Calculated properties

formula & space group & system & method & result & experimental value \\
\hline
Sr$_2$MgPd$_4$Sn$_3$ & P-4m2, #115 & 119Sn Mössbauer effect & r²SCAN & mean isomer shift against CaSnO3 or SnO2 1.79 mm/s & - \\
CsYbInTe3 & Cmcm & - & r²SCAN+rVV10 & plasma frequency 1.09 eV; rms Fermi velocity 1.62 ×10⁵ m/s; resistivity times mean free path 127 ×10⁻¹⁶ Ω m²; lowest plasma frequency 0.15 eV; highest plasma frequency 1.65 eV; resistivity times mean free path along best axis 55.9 ×10⁻¹⁶ Ω m² & - \\
Sc$_3$Cu$_2$Zn$_3$ & P-62m, #189 & - & r²SCAN & energy of formation -0.29 eV/atom & - \\
Y$_4$Zn$_2$S & C2/m, #12 & - & r²SCAN & electrons per atom (filled shells, Y 4d) 2.2; band centre from the Fermi level (filled shells, Y 4d) -1.69 eV; electrons per atom (filled shells, Zn 3d) 9.9; band centre from the Fermi level (filled shells, Zn 3d) -7.08 eV; electrons per atom (filled shells, S 3p) 4.6; band centre from the Fermi level (filled shells, S 3p) -5.06 eV & - \\
Co3Sb4O6F6 & R3 & - & r²SCAN & mean spins with what they induce (Co) 2.95 μB & - \\
CaAgSn$_2$ & Cmcm, #63 & - & r²SCAN & unscreened plasma energy of free electrons 4.83 eV; least unscreened plasma energy over polarisations 2.38 eV; lowest plasmon 11.91 eV; sunlight absorbed by an opaque piece 42 %; daylight through a 10 nm film 27 %; width of hyperbolic range 0.14 eV & - \\
C15 ScAl$_2$ & Fd-3m, #227 & - & r²SCAN & nearest neighbours (Al–Al) 2.67 Å; nearest neighbours (Sc–Al) 3.13 Å & - \\
Y$_2$TiIr$_3$Si$_4$ & P-4m2, #115 & - & r²SCAN & calculated band gap 0.00 eV & - \\
Sn$_3$Sb$_2$As & I4/mmm, #139 & - & r²SCAN+rVV10 & elastic constant (C11) 110 GPa; elastic constant (C12) 60.2 GPa; elastic constant (C13) 22.8 GPa; elastic constant (C33) 147 GPa; elastic constant (C44) 24.1 GPa; elastic constant (C66) 62.9 GPa & - \\
Cr$_4$ZnC$_2$P & P-6m2, #187 & - & r²SCAN & electrons per atom (filled shells, P 3p) 3.6; band centre from the Fermi level (filled shells, P 3p) -4.21 eV & - \\
ordered Zr$_{0.75}$Ti$_{0.25}$ & P6$_3$/mmc, #194 & - & r²SCAN & states at the Fermi level 0.82 per eV per atom & - \\
Ba$_5$Si$_4$ & C2/m, #12 & - & r²SCAN & bulk modulus 29 GPa & - \\
Na$_5$MoO$_4$N & Cmcm, #63 & - & r²SCAN & mean Bader basin volume (Na) 8.8 Å³; mean Bader basin volume (Mo) 10.7 Å³; mean Bader basin volume (O) 17.6 Å³; mean Bader basin volume (N) 25.0 Å³ & - \\
V4MnFe3 & P4/mmm & - & r²SCAN & magnetisation 0.30 T; spin polarisation at Fermi level 45 % & - \\
BaSrOSe & Pca2$_1$, #29 & - & r²SCAN+rVV10 & quadrupole coupling size (Sr) 75.8 MHz; highest NQR line (Sr) 12.6 MHz; field gradient Vzz (O) -0.92 ×10²¹ V/m²; field gradient's asymmetry (O) 0.89; quadrupole coupling size (O) 0.566 MHz; highest NQR line (O) 0.153 MHz & - \\
CsNaMoBr$_6$ & P312, #149 & - & r²SCAN+U+rVV10 shifted to the HSE06 gap & refractive index at 589 nm (across c) 1.97; refractive index at 589 nm (along c) 2.17 & - \\
Na$_2$MgThS$_4$ & P2/m, #10 & - & r²SCAN & volume 22.6 Å³/atom & - \\
Zr$_3$Co$_8$Ir & R3m, #160 & - & r²SCAN & elastic constant (C11) 266 GPa; elastic constant (C12) 158 GPa; elastic constant (C13) 121 GPa; elastic constant (C33) 307 GPa; elastic constant (C44) 55.7 GPa; elastic constant (C14) -2.8 GPa & - \\
TcBr$_3$ & P6$_3$/mcm, #193 & - & r²SCAN+rVV10 & mean Bader basin volume (Tc) 14.4 Å³; mean Bader basin volume (Br) 32.1 Å³ & - \\
BaSr$_2$CaIn$_4$ & R-3m, #166 & - & r²SCAN & bulk modulus 30 GPa & - \\
Cs$_3$MnO$_4$ & Imm2, #44 & - & r²SCAN + spin-orbit coupling & orbital moments (spins along a, Mn) -0.023 μB; orbital moments (spins along b, Mn) -0.023 μB & - \\
Heusler Au$_2$CuAl & - & 197Au Mössbauer effect & r²SCAN & quadrupole splitting (Au) 0.00 mm/s & - \\
LiRa$_4$Bi$_3$O$_{12}$ & Im-3m, #229 & - & r²SCAN shifted to the HSE06 gap & direct absorption at 589 nm 0.88 per μm; efficiency of an ideal solar cell 0.5 μm thick by direct absorption 17.2 % & - \\
Bi$_3$Rb$_3$Te$_8$U & #166 & - & r²SCAN+rVV10 shifted to the HSE06 gap & refractive index at 589 nm (across c) 3.30; refractive index at 589 nm (along c) 2.79 & - \\
orthorhombic CaTiO$_3$ & - & - & r²SCAN & r2SCAN gap without the coupling 2.83 eV & band gap 3.6 eV (orthorhombic) \\
ErPtSn & P-62m & - & r²SCAN & states at Fermi level with spin-orbit coupling 0.29 per eV per atom & - \\
Sc8CoCu2 & C2/m & - & r²SCAN & bulk modulus 71 GPa & - \\
C$_2$H$_2$BrN$_3$Zn & P2$_1$/c, #14 & - & r²SCAN+rVV10 & shear modulus 5.8 GPa; Young's modulus 15.5 GPa; Poisson ratio 0.33; density 2.69 g/cm³; hydrostatic bulk modulus 14.5 GPa; universal anisotropy index 2.2 & - \\
TmPd2Si & Pnma & - & r²SCAN & resistivity times mean free path along worst axis 46.4 ×10⁻¹⁶ Ω m² & - \\
Sr$_2$ZrTe$_4$ & Pbam, #55 & - & r²SCAN+rVV10 shifted to the HSE06 gap & refractive index at 589 nm (along a) 3.56; refractive index at 589 nm (along b) 4.19; refractive index at 589 nm (along c) 3.47 & - \\
Mg$_3$Fe$_2$O$_5$ & P-1, #2 & - & r²SCAN+U & mean Bader charge (Mg) 1.75 e; mean Bader charge (Fe) 1.40 e; mean Bader charge (O) -1.61 e & - \\
Mg$_2$InCr$_3$S$_8$ & R-3m, #166 & - & r²SCAN & shear modulus 34.2 GPa; Young's modulus 90.2 GPa; Poisson ratio 0.32; density 3.46 g/cm³; hydrostatic bulk modulus 82.4 GPa; universal anisotropy index 0.75 & - \\